Computed values

DFT-r2SCAN run on corundum (Al2O3), Ga-for-Al substitution neighboring a Ge-for-Al substitution, charge -1, atom: O with 2 Al at 1.81 to 1.83 Å, 1 Ga at 2.00 Å and 1 Ge at 2.30 Å, 2.0 Å from the defect finished: ground-state Bader charge of O = -1.54 e, change in O Bader charge relative to the perfect crystal = 0.14 e
r2SCAN on r2SCAN+rVV10 geometries run on hydroxylated bixbyite Y2O3(111) surface with 3.1 bridging OH groups per nm², surface O atom (bonded to H and 3 Y; 0.6 Å below the adsorbate-free surface's top heavy atom) beside reacted acetic acid (split into C2H3O2 (on Y) and H (on O)), coverage 0.52 × 10¹⁴ cm⁻² (remark: other products may be lower) finished: Bader charge on O in the ground state = -1.41 e, net Bader charge of the core-ionized oxygen atom, core-hole charge included = -0.85 e
DFT-r2SCAN run on monoclinic ZrO2, Si-for-Zr substitution neighboring a Si-for-Zr substitution, charge 0, atom: O with 2 Si at 1.67 to 1.87 Å and 1 Zr at 2.31 Å, 1.7 Å from the defect finished: ground-state Bader charge of O = -1.58 e, change in O Bader charge relative to the perfect crystal = -0.28 e
DFT-r2SCAN run on bixbyite In2O3 (Ia-3), Mo-for-In substitution neighboring the O self-interstitial, defect charge +1, In site with CN = 6, host d(In–O) = 2.13–2.23 Å finished: O Bader charge (one atom, 4.0 Å from the defect center) = -1.28 e
r2SCAN on r2SCAN+rVV10 geometries run on adsorbate-free Mo (110) facet, O atom (bonded to C, and to 2 Mo of the surface) of intact adsorbed COS, coverage 0.89 × 10¹⁴ cm⁻² (remark: partly dissociated, with a bond stretched by over 18%; at best metastable, as a reacted form is lower) finished: Bader charge on O in the ground state = -1.15 e, net Bader charge of the core-ionized oxygen atom, core-hole charge included = -0.76 e, screening electrons gained by the adsorbate with the core hole (Bader count, which overstates charge transfer) = 0.77
DFT-r2SCAN run on HfZrO4 (hafnium zirconium oxide) (Pc), W-for-Hf substitution neighboring a Zr vacancy, 0 charge state, polar o-phase, Hf and Zr ordered on alternate (001) planes finished: O Bader charge (one atom, 4.0 Å from the defect center) = -1.25 e, O Bader charge (one atom, 4.2 Å from the defect center) = -1.28 e
DFT-r2SCAN run on m-HfO2, S-for-O substitution neighboring a Zr-for-Hf substitution, charge +2, on the O site with 3 Hf at 2.04 to 2.14 Å, atom: O with 1 S at 1.71 Å, 2 Hf at 2.15 to 2.24 Å and 1 Zr at 2.28 Å, 1.7 Å from the defect finished: ground-state Bader charge of O = -1.19 e, change in O Bader charge relative to the perfect crystal = 0.10 e
r2SCAN on r2SCAN+rVV10 geometries run on clean (100) surface of germanium with p(2×2) ordering of buckled dimers, O atom (bonded to C and Si, and to Ge of the surface) of intact adsorbed SiMe3(OMe), coverage 0.78 × 10¹⁴ cm⁻² finished: Bader charge on O in the ground state = -1.37 e, net Bader charge of the core-ionized oxygen atom, core-hole charge included = -0.82 e, screening electrons gained by the adsorbate with the core hole (Bader count, which overstates charge transfer) = 0.22
DFT-r2SCAN run on cubic Sc2O3 (Ia-3), Al on Sc's site next to interstitial H, charge +1, on the Sc site with 6 O at 2.12 Å, atom: O with 1 H at 0.99 Å, 1 Al at 2.06 Å, 3 Sc at 2.24 to 2.39 Å and 1 O at 2.60 Å, 1.0 Å from the defect finished: ground-state Bader charge of O = -1.48 e, change in O Bader charge relative to the perfect crystal = -0.10 e
r2SCAN on r2SCAN+rVV10 geometries run on adsorbate-free Rh (111) facet, O atom (bonded to Mo) of intact adsorbed MoOCl4, coverage 1.01 × 10¹⁴ cm⁻² (remark: at best metastable, as a reacted form is lower) finished: Bader charge on O in the ground state = -0.72 e
r2SCAN on r2SCAN+rVV10 geometries run on OH/H-terminated Si(100)-(2×1) (one of each per dimer, all OH on the same side of the dimer row), surface O atom (bonded to H and Si, and to Ti of the adsorbate; donating an H bond to O; 0.1 Å above the adsorbate-free surface's top heavy atom) beside intact adsorbed TiI4, coverage 0.85 × 10¹⁴ cm⁻² (remark: the surface is metastable, as it has a lower form) finished: Bader charge on O in the ground state = -1.51 e, net Bader charge of the core-ionized oxygen atom, core-hole charge included = -0.97 e
r2SCAN on r2SCAN+rVV10 geometries run on GaN(10-10), with one NH2 on each top Ga and one H on each top N, O atom (in C2H3O2, which has no bond to the surface; bonded to C; accepting 2 H bonds from N; one of 2 alike) of reacted acetic acid (split into C2H3O2 (with no bond to the surface) and H (on N)), coverage 1.01 per nm² (remark: other products may be lower) finished: Bader charge on O in the ground state = -1.28 e, net Bader charge of the core-ionized oxygen atom, core-hole charge included = -0.73 e, screening electrons gained by the adsorbate with the core hole (Bader count, which overstates charge transfer) = 0.13, full span of initial-state O 1s XPS shifts within the set of like atoms (highest − lowest) = 0.14 eV